PBEsol ΔSCF on r²SCAN+rVV10 geometries run on bare monoclinic ZrO2(-111), surface Zr atom (bonded to 6 O, and to C of the adsorbate; 0.8 Å below the adsorbate-free surface's top heavy atom) beside intact adsorbed AlEt3, coverage 0.75 per nm² (remark: its lab check passed, but had no case like this; less sure for a transition metal in a compound) finished: core-level Zr 3d5/2 binding-energy shift (relative to the substrate's own line) = -0.03 eV
DFT (PBEsol) run on β-Si3N4(0001) with 6.0 NH2/nm² and 6.0 NH/nm², band of the Si-N stretch of NH2 bonded to Si (the higher in wavenumber of 2 such; 2 modes per cell) at the reacting site after the step N-H* + Hf(NMe2)4 → N-Hf(NMe2)3* + HNMe2, 1.5 nm² per periodic cell (remark: not checked against measurements; the product may have lower forms) finished: infrared intensity (per cell, field normal to the surface) = 12 km/mol
r²SCAN+rVV10 run on TiN(111), with a full layer of NH in the places of the next N, C atom (in CH3O3S, which has no bond to the surface; bonded to 3 H and S) of reacted MeSO3H (split into CH3O3S (with no bond to the surface) and H (on N)), coverage 1.08 per nm² (remark: an idealized termination; other products may be lower) finished: bond length C-H = 1.09 Å, bond length C-S = 1.77 Å, height above the adsorbate-free surface's top heavy atom = 4.8 Å
ωB97M-V/SMD//B3LYP-D4 run on third intermediate in the aqueous cleavage of the Si-Ge bond of Si(GeH3)(OH)2-GeH3 (a cluster model of SiGe) by HF with HCl, 3 further explicit waters, etchant at 1 mol/L, its parts already together, associative path; at this point: with the bond broken and a new group on the center finished: intrinsic atomic orbital charge on the central Si = 1.60 e, intrinsic atomic orbital charge on the leaving Ge = -0.31 e, Si-F Wiberg bond order (new bond) = 0.62
HSE06 ΔSCF on r²SCAN geometries run on a-InZnO (In:Zn = 1:2), nearest metal to an H on metal at an O vacancy holding one H (charge -1; with two electrons trapped on metals) (remark: not checked against measurements; a learned potential made the glass; most sites may ionize in a larger cell; some sites include a lasting rearrangement of the glass; most sites are probably less stable than at charge +1) finished: scatter (1σ) of the core-level Zn 2p binding-energy shift (over 23 sites where that is Zn) = 0.20 eV
DD-PBE0 on HSE06 geometries run on tetragonal SrTiO3, Al–F complex (Al_Ti–F_O), charge +1, spin 1/2, on the O site with 4 Sr and 2 Ti at a mean 2.49 Å, about C1 symmetry, nucleus: O with 2 Ti at 1.94 to 1.99 Å and 3 Sr at 2.62 to 2.83 Å, 2.83 Å from the atom with the most spin (remark: some of the distortion may be the host's own) finished: isotropic ¹⁷O hyperfine coupling a = -5.54 MHz, axial ¹⁷O hyperfine coupling b (A∥ = a + 2b) = -6.06 MHz, quadrupole coupling eQVzz/h of ¹⁷O = -1.26 MHz, net spin on the atom (in its Voronoi cell) = 0.036 electrons
RPBE on rescaled r²SCAN geometries run on Al (space group Fm-3m), Cu-S pair (Cu on Al's site and S off-centre on a vacant Al site), 108-site supercell (remark: the same calculation in r2SCAN missed its lab check on indium's pairs in Cu and Ag; may include binding to the vacancy beside S; may not be converged with the k-mesh) finished: binding energy (of the most stable configuration found, positive if they attract) = 0.052 eV
B3LYP-D4/C-PCM run on the first transition state in the aqueous cleavage of the Si-O bond of Si(OH)3-OH by water (helped by H2SO4), 3 further explicit waters, etchant at 1 mol/L, its parts already together, associative path; at this point: Si-O forms and H transfer finished: Si-O distance (bond to the leaving group) = 1.747 Å, magnitude of the imaginary frequency = 161 cm-1, Si-O distance (forming bond) = 2.295 Å, angle between the forming bond and the bond to the leaving group = 178 degrees